DFT results

Zr6MoAg (C2/m), (100) surface, 7.0 Å film by HSE06 (remark: doubtful: it includes the strain energy of another functional's geometry) → surface energy 1.64 J/m²
Mg6Y2Zr (P6/mmm, hexagonal), (11-20) face, 8.9 Å slab by LDA (remark: doubtful: it includes the strain energy of another functional's geometry) → surface energy 1.01 J/m²